When a neutral indium self-interstitial (In_{i}) in monoclinic In9Ag2Sr3 (space group C2/m) (supercell size: 28 atoms) is calculated with r²SCAN, the maximum host-atom displacement is 2.563 angstrom.
We ran r²SCAN on a neutral platinum self-interstitial (Pt_{i}) in tetragonal Pt2CaGeSi (space group P4/nmm) (supercell size: 30 atoms) and found that its maximum host-atom displacement is 0.484 angstrom.
We ran r²SCAN on a neutral oxygen monovacancy (VO) in cubic ReYbBa2O6 (space group Fm-3m) (supercell size: 40 atoms) and found that its maximum host-atom displacement is 0.089 angstrom.
We ran r²SCAN on a neutral tellurium self-interstitial (Te_{i}) in monoclinic In3YLa2Te6 (space group C2/m) (supercell size: 36 atoms) and found that its maximum host-atom displacement is 1.018 angstrom.
We ran r²SCAN on a neutral beryllium self-interstitial (Be_{i}) in tetragonal Be4RbAs3 (space group P4/mmm) (supercell size: 64 atoms) and found that its maximum host-atom displacement is 0.319 angstrom.
When a neutral hydrogen interstitial (H_{i}) in tetragonal AlPd3 (space group P4/mbm) (supercell size: 32 atoms) is calculated with GGA-PBEsol, the maximum host-atom displacement is 0.177 angstrom.
When a neutral arsenic self-interstitial (As_{i}) in orthorhombic Cs2As3 (space group Fmmm) (supercell size: 30 atoms) is calculated with r²SCAN, the maximum host-atom displacement is 1.416 angstrom.
When a neutral Zr-on-S antisite (site 1 of 2) in ZrS2I2 (space group C2/m) (30-atom cell) is calculated with r2SCAN+D3(BJ), the maximum host-atom displacement is 1.027 angstrom.
When a neutral oxygen monovacancy (VO) (site 1 of 3) in monoclinic FeNa4O3 (space group Cc) (supercell size: 32 atoms) is calculated with GGA-PBEsol, the maximum host-atom displacement is 0.436 angstrom.
We ran r²SCAN on a neutral helium interstitial (He_{i}) in orthorhombic zinc metavanadate (space group Amm2) (supercell size: 36 atoms) and found that its maximum host-atom displacement is 0.083 angstrom.
When a neutral hydrogen interstitial (H_{i}) in tetragonal WTi2Ge2 (space group P4/mbm) (supercell size: 30 atoms) is calculated with r²SCAN, the maximum host-atom displacement is 0.073 angstrom.
When a neutral sulfur self-interstitial (S_{i}) in orthorhombic Y2MgS4 (space group Cmc21) (supercell size: 42 atoms) is calculated with r²SCAN, the maximum host-atom displacement is 0.575 angstrom.